DFT results

r2SCAN+rVV10 predicts that a free-standing (001) film of 6 cation layers cut from antipolar orthorhombic (Pbca) HfO2 (indexed on a 10.0 × 5.2 × 5.0 Å cell, bare, doped with 2 N for O and 1 O vacancy per 52 Å² cell, dopants in the second cation layer) (remark: this method missed its lab check; includes a move of the O vacancy to the surface; includes a rearrangement of a face with the dopants in the middle) has a seg. energy w.r.t. film centre (negative = favourable) of -0.570 eV per N.